Simulation summary

According to r2SCAN+D4, Ga4GeSiS4 (R3m) has an electron effective mass m* of 0.49 m₀.
According to rev-vdW-DF2, Ca3Cu2O5 (Immm) has an enthalpy of formation of -2.2 eV atom⁻¹.
At the DFT-r2SCAN level, AlHS2 (#31) shows a computed minimum direct band gap of 2.41 eV.
According to DFT-r2SCAN, La3AgSnS7 (P63) has a hydrostatic piezoelectric coefficient dh of 3.7 pC/N, a lowest principal piezoelectric d coefficient (E ∥ polar axis) of -13.2 pC/N, a maximum shear-mode piezoelectric charge coefficient of 34.2 pC/N and a max. thickness-shear k² of 10.8 %.
According to DFT-r2SCAN, Y2Ru2Te (#194) has an enthalpy of formation of -0.8 eV atom⁻¹.
According to DFT-r2SCAN, NaSr4Nb3O12 (#148) has a magnetic moment of 0.0 μ_B/atom.
At the r2SCAN+D4 level, BiBr3 (Cmcm) shows an electron effective mass m* of 0.28 m₀.
According to DFT-HSE06, Rb2AgPdCl5 (P4/mmm) has a computed band gap Eg of 1.5 eV.
According to DFT-r2SCAN, CaPO3F (#186) has a magnetic moment of 0.0 μ_B/atom.
According to a calculation of effective masses (r2SCAN on HSE06's structure, without spin-orbit coupling), Mg2ZnO3 (#139) (remark: or more) has a hole effective mass in the heaviest direction of 50 m₀.
According to r2SCAN+rVV10, MgTlSb (#129) has an ε(0) of 31.
According to DFT-r2SCAN, NaCdVO4 (#63) (temperature: 300) has a lattice contribution to the c-axis thermal conductivity at 300 K from Boltzmann transport theory at the r2SCAN level of 2.79 W/m-K.